LAK predicts that Fe3Ni3Pd2 [Cmmm] (remark: doubtful: it includes the strain energy of another functional's geometry) has an energy of mixing from Fe3Pd5 and Fe3Ni5 in the Cmmm structure of 32.31 meV/atom.